Computed values

When MnCoCu2Te4 (P-42m, no. 111) is calculated with PBEsol, the mean atomic volume is 22.9 Å³ per atom. We ran r2SCAN on CrPt2Zn (P4/mmm) and found that its electronic DOS in a window of about ±0.4 eV centered on the Fermi energy is 0.634 states/eV per atom, its G_VRH is 82.58 GPa, its polycrystalline Young's modulus (Hill) is 216.1 GPa, its largest single-site spin moment (m_max) is 3.142 μ_B, its Poisson's ratio νH in the Hill approximation is 0.308 and its speed of sound (longitudinal, polycrystalline) is 4.498 km/s.